Calculated properties

CH3CHCHN(CH2)CH2 adsorbed on Si-terminated NiSi2(111) by optB88-vdW//rev-vdW-DF2 (remark: the same calculation in rev-vdW-DF2 missed its lab check) -> formation energy (against CH4(g), NH3(g) and H2(g)) 3.96 eV
Si dangling bond back-bonded to two N and one O near the Si₂N₂O/Si(001) interface, 3.5 Å into the amorphous Si2N2O from interface 1, total charge 0, reaction: Si• + HF → Si-F + H by r²SCAN (remark: one path at one site in one model; the released atom ends up bonded, not free; an end point may not be fully relaxed; not checked against measurements) -> forward barrier 0.90 eV, reverse barrier 1.54 eV, reaction energy (final less initial state) -0.64 eV
MoO₂Cl/Mo(110) by detailed balance with unit sticking on RPBE//rev-vdW-DF2 (remark: the same calculation in rev-vdW-DF2 missed its lab check on binding energies; some starts fell apart, so it may be short-lived) -> log10 of the desorption rate constant in s⁻¹ (200 °C) -20.7, log10 of the desorption rate constant in s⁻¹ (300 °C) -13.8, log10 of the desorption rate constant in s⁻¹ (400 °C) -9.0
SiCl3 adsorbed on Si-terminated tetragonal MoSi2(112) by rev-vdW-DF2 (remark: this method missed its lab check; some starts fell apart, so it may be short-lived) -> formation energy (against HCl(g), SiH4(g) and H2(g)) -3.52 eV
the aqueous cleavage of the Si-O bond of Si(OH)-O at a corner of the cube Si8O12, whose other corners bear H (a cluster model of SiO2) by H3PO4, 3 further explicit waters, etchant at 1 mol/L, associative path by ωB97M-V/SMD//B3LYP-D4 (remark: this method missed its lab check) -> gas-phase electronic part of the Gibbs energy barrier at 25 °C -57.4 kJ/mol, continuum solvation part of the Gibbs energy barrier at 25 °C 73.4 kJ/mol, zero-point part of the Gibbs energy barrier at 25 °C 1.4 kJ/mol, thermal enthalpy part of the Gibbs energy barrier at 25 °C -2.6 kJ/mol, entropic (-TΔS) part of the Gibbs energy barrier at 25 °C 66.4 kJ/mol
W ad-cluster of 2 atoms on Ag(111), lowest flat-lying form by r2SCAN+rVV10 -> shortest W-W distance within the cluster 2.13 Å, shortest distance to a surface Ag atom 2.73 Å, net Bader charge on the cluster 0.41 e, net Hirshfeld spin moment on the cluster 0.0 μB, adhesion energy against the free cluster frozen in this shape (positive if bound) 4.08 eV
8-formula-unit perovskite SrTiO₃ cell containing 1 In in place of Ti and 1 H on interstitial sites, lowest arrangement found, stress-free, space group P1, pseudocubic axes a ≤ b ≤ c by DFT-LDA (remark: the same calculation in r2SCAN+rVV10 missed its lab check; the cell is polar, so this may be a frozen ferroelectric's response; omits the quantum motion that keeps real SrTiO3 non-polar) -> soft-mode frequency along a 124 cm-1, soft-mode frequency along b 103 cm-1, soft-mode frequency along c 206 cm-1, soft-mode share of the ionic permittivity along a 0.15, soft-mode share of the ionic permittivity along b 0.20, soft-mode share of the ionic permittivity along c 0.23
cubic iridium [Fm3̄m], in uniaxial strain normal to (100), lateral lattice held by r²SCAN (remark: past the first instability in r2SCAN) -> true tensile stress (at 12% tensile strain) 49.9 GPa, true tensile stress (at 15% tensile strain) 55.2 GPa, true tensile stress (at 18% tensile strain) 58.2 GPa, true tensile stress (at 21% tensile strain) 59.4 GPa, true tensile stress (at 24% tensile strain) 59.3 GPa, true tensile stress (at 27% tensile strain) 58.4 GPa
gas-phase reaction PCl3 + HF → PFCl2 + HCl by ωB97M-V//PBE0-D3(BJ) (remark: not checked against measurements; the barrier from the reactants' complex may be much higher) -> activation enthalpy at 298 K (one step, from separated reactants) 139.1 kJ/mol, Gibbs energy of activation at 298 K and 1 bar (one step, from separated reactants) 177 kJ/mol, Gibbs energy of activation at 500 K and 1 bar (one step, from separated reactants) 203 kJ/mol, Gibbs energy of activation at 700 K and 1 bar (one step, from separated reactants) 230 kJ/mol
wurtzite-type GaN with indium substituted on 8.33% of the cation sites, (0001) film at +2% biaxial strain, one quasi-random Ga44In4N48 cell, single domain by r2SCAN+rVV10 (remark: not checked against measurements) -> piezoelectric constant e33 1.09 C/m², piezoelectric constant e31 -0.27 C/m², piezoelectric constant e15 -0.22 C/m², piezoelectric constant e31,f of a clamped film -0.56 C/m²
reactant-side complex along the gas-phase abstraction path from TiI₄ + SiCl₃ to TiI₃ + SiCl₃I, doublet by ωB97X-D3(BJ) -> Ti-I distance (bond that the reaction breaks) 2.51 Å, Ti-I Mayer bond order (bond that the reaction breaks) 1.26, Si-I distance (bond that the reaction forms) 3.22 Å, Si-I Mayer bond order (bond that the reaction forms) 0.14
bulk solid phase of ScF₃ [Pm-3m], etch reaction ScF3(s) + 2 CH3OH(g) → ScF(OCH3)2(g) + 2 HF(g) by r2SCAN+rVV10 -> overall reaction energy per atom removed 4.80 eV
Cs + Re system (two neutral atoms in free space), lowest electronic state found, relative to the separate atoms by scalar-relativistic MP2 (remark: not checked against measurements; lacks spin-orbit coupling, which matters here) -> interaction energy (2.4 Å apart) 1.454 eV, interaction energy (2.6 Å apart) 1.040 eV
gaseous RuO2(OH)2 by ωB97X-D3(BJ) -> dipole moment 2.16 D
CF₃COOH adsorbed on amorphous SiO₂ (OSiMe3: 2.1 nm⁻², OH: 2.1 nm⁻²), coverage 0.69 per nm², intact by r2SCAN+rVV10 (remark: one small patch, and a learned potential made the glass; the surface is metastable, as it has a lower form; at best metastable, as a reacted form is lower in r2SCAN+rVV10) -> deformation energy of the surface 0.19 eV, deformation energy of the adsorbate 0.03 eV, interaction energy of the deformed adsorbate and surface -1.05 eV, nonlocal dispersion term of the adsorption energy -0.33 eV
a-In-Zn-O (cation ratio In:Zn = 1:2), O atom (bonded to 2 In and 2 Zn; 3.34 Å from the defect) at an O vacancy (charge 0; the missing O was bonded to 2 In and 2 Zn; nearest metals In at 1.5 Å, Zn at 1.9 Å, In at 2.6 Å, Zn at 3.0 Å and Zn at 3.0 Å) by LAK on r2SCAN geometries (remark: such values missed their lab check; a learned potential made the glass) -> quadrupole coupling C_Q of ¹⁷O 2.05 MHz